monoclinic GaAl3N4 in Cm, monoclinic, neutral Ga vacancy defect by r2SCAN with the RPA's correction → RPA-corrected gallium vacancy formation energy 8.17 eV